First-principles data

crystal & space group & system & method & result \\
\hline
trigonal Al2AsSb & P3m1, trigonal & +1% [1-100] uniaxial strain & PET-OMAD-S+D3(BJ) (machine-learned potential) & volume per atom 25 Å³ per atom \\
Rb5Fe2NiO6 & I-42d & - & DFT-r2SCAN & highest spin moment of any atom 3.330 μ_B \\